DFT results

α-cristobalite SiO2(101) surface with a single-silanol density of 4.9 nm⁻², reaction O-SiMe3* + N2O → O-SiMe2(OMe)* + N2 (oxidant's insertion; following O-H* + SiMe3(NMe2) → O-SiMe3* + HNMe2; the grafted Si is bonded to one O of the surface), 1.63 nm² cell
functional: transition-state theory on rev-vdW-DF2//r2SCAN+rVV10
remark: not checked against measurements
log10(k/s⁻¹) from the adsorbed state at 300 °C: -9.5
log10(k/s⁻¹) from the adsorbed state at 400 °C: -6.3

clean Si(001) 2×1, reaction SiH3CH3(g) → SiH3* + CH3* (dissociative adsorption; the two halves go to the two atoms of one dimer) at whichever two nearby dimer atoms give the lowest path (bare Si and bare Si), 2.36 nm² cell
functional: transition-state theory on HSE06-D3(BJ)//r2SCAN+rVV10
remark: r2SCAN+rVV10 missed its lab check on barriers
log10(k/s⁻¹) from the adsorbed state at 800 °C: 6.1
log10(k/s⁻¹) from the adsorbed state at 1000 °C: 7.0

β-Si3N4(0001) with 6.0 NH2 and 6.0 NH per nm², reaction N-H* + SiMe3(NHSiMe3) → N-SiMe2(NHSiMe3)* + CH4 (first ligand exchange), 1.50 nm² cell
functional: transition-state theory on r2SCAN+rVV10
remark: this method missed its lab check on barriers
log10(k/s⁻¹) from the adsorbed state at 100 °C: -19.1
log10(k/s⁻¹) from the adsorbed state at 200 °C: -12.6
log10(k/s⁻¹) from the adsorbed state at 300 °C: -8.4
log10(k/s⁻¹) from the adsorbed state at 400 °C: -5.5

otherwise clean Si0.5Ge0.5(001)(2×1) of an unrelaxed epilayer lattice-locked to silicon, −2.0% biaxial strain, reaction BH* → B* + H* (decomposition of an adsorbed fragment; the group's H moves to a surface Si atom that is two bonds from its site) bridging the two atoms of one dimer (Si and Si), 2.36 nm² cell
functional: transition-state theory on RPBE//r2SCAN+rVV10
remark: r2SCAN+rVV10 missed its lab check on barriers; one random arrangement of the alloy
log10 k (k in s⁻¹) at 400 °C: 1.3
log10 k (k in s⁻¹) at 600 °C: 4.0
log10 k (k in s⁻¹) at 800 °C: 5.7
log10 k (k in s⁻¹) at 1000 °C: 6.8

clean (110) face of GaSb, reaction In (adatom) + Ga (top layer) → In (top layer) + Ga (adatom) (an adatom's exchange into the top layer), 1.58 nm² cell
functional: transition-state theory on r2SCAN+rVV10
remark: not checked against measurements
log10 k (k in s⁻¹) at 400 °C: 5.1
log10 k (k in s⁻¹) at 550 °C: 6.5
log10 k (k in s⁻¹) at 700 °C: 7.4

bare Pt(111) facet, reaction RuO4 → RuO3* + O* (dissociative adsorption), 1.07 nm² cell
functional: transition-state theory on RPBE//r2SCAN+rVV10
remark: r2SCAN+rVV10 missed its lab check on barriers; a structure isn't fully relaxed; its electronic state is in doubt
log10(k/s⁻¹) from the adsorbed state at 100 °C: 0.4
log10(k/s⁻¹) from the adsorbed state at 200 °C: 2.9
log10(k/s⁻¹) from the adsorbed state at 300 °C: 4.5
log10(k/s⁻¹) from the adsorbed state at 400 °C: 5.7

4H-SiC (11-20) surface with the remaining sites H-covered, reaction SiH3* → SiH2* + H* (decomposition of an adsorbed fragment; the group's H moves to a surface C atom that is bonded to its site) at two bonded surface atoms (Si-SiH3 and bare C), 1.07 nm² cell
functional: transition-state theory on HSE06-D3(BJ)//r2SCAN+rVV10
remark: r2SCAN+rVV10 missed its lab check on barriers
log10 k (k in s⁻¹) at 1100 °C: 8.9
log10 k (k in s⁻¹) at 1350 °C: 9.5
log10 k (k in s⁻¹) at 1600 °C: 10.0

clean m-HfO2(-111), ligand transfer O* + NbF5 → O-NbF4* + F*, which hands F to a top Hf atom (originally bonded to 6 O), 1.31 nm² cell
functional: transition-state theory on ωB97M-V//r2SCAN+rVV10
remark: not checked against measurements; a higher saddle may lie on the way
log10(k/s⁻¹) from the adsorbed state at 150 °C: 6.6
log10(k/s⁻¹) from the adsorbed state at 250 °C: 7.7
log10(k/s⁻¹) from the adsorbed state at 350 °C: 8.5

clean Si(001)-(2×1) with a single substitutional Ga in the top layer, at the nearest equivalent site not directly bonded to the reaction site, reaction SiH2Cl2(g) → SiHCl2* + H* (dissociative adsorption) at the two atoms of one dimer (bare Si and bare Si), 2.36 nm² cell
functional: transition-state theory on rev-vdW-DF2//r2SCAN+rVV10
remark: r2SCAN+rVV10 missed its lab check on barriers
log10(k/s⁻¹) from the adsorbed state at 800 °C: 9.9
log10(k/s⁻¹) from the adsorbed state at 1000 °C: 10.2

otherwise clean (110)-oriented AlAs surface, reaction C2H5* → H* + C2H4(g) (β-hydride elimination; the group's β H atom goes to a surface As atom that is bonded to its site) at two bonded surface atoms (Al-C2H5 and bare As), 1.36 nm² cell
functional: transition-state theory on rev-vdW-DF2//r2SCAN+rVV10
remark: not checked against measurements; the products lie above the transition state
log10 k (k in s⁻¹) at 400 °C: 3.2
log10 k (k in s⁻¹) at 550 °C: 4.9
log10 k (k in s⁻¹) at 700 °C: 6.1

H-Ge(110) surface with each top Ge atom singly terminated, etch step (*Ge)(*GeH)2GeF + HF(g) + NH3(g) → (*Ge)(*GeH)GeF2 + *GeH2 + NH3(g) (HF breaking the Ge-Ge chain bond, with NH3 as the proton's relay), 1.36 nm² cell
functional: transition-state theory on HSE06-D3(BJ)//r2SCAN+rVV10
remark: r2SCAN+rVV10 missed its lab check on barriers
log10(k/s⁻¹) for barrier crossing from the adsorbed state at 25 °C: -26.4
log10(k/s⁻¹) for barrier crossing from the adsorbed state at 250 °C: -9.9
log10(k/s⁻¹) for barrier crossing from the adsorbed state at 600 °C: -1.0

W(110) with a terrace Cl coverage of 0.9 nm⁻², etch step *W + *Cl → WCl(g) (the W is an adatom, and takes Cl from the terrace), 1.13 nm² cell
functional: transition-state theory on r2SCAN+rVV10
remark: not checked against measurements; a higher saddle may lie on the way; the products lie above the transition state
log10 k for crossing the barrier at 25 °C (k in s⁻¹): 3.0
log10 k for crossing the barrier at 250 °C (k in s⁻¹): 7.3
log10 k for crossing the barrier at 600 °C (k in s⁻¹): 9.7